Calculated properties

formula & theory & remark & result \\
\hline
cubic AlSb(110) with a rhombohedral Sb(0001) overlayer & r²SCAN+rVV10 with HSE06 band edges & this method failed a lab check: a barrier's change between two metals on one substrate & electron barrier 1.08 eV; hole barrier 0.48 eV \\
amorphous Al0.6Si0.4O1.03N0.44 on GaN & r²SCAN with hybrid band edges & a learned potential made the glass; this method failed a lab check: barrier for electrons & electron barrier 2.522 eV \\
TaNi$_2$/AlP(110) Schottky contact & r²SCAN with HSE06 band edges & this method failed its lab check & electron barrier 0.67 eV; hole barrier 1.59 eV \\
Sb(0001) bonded to SrO-ended SrTiO$_3$(001) & r²SCAN+rVV10 with HSE06 band edges & - & electron barrier 2.35 eV \\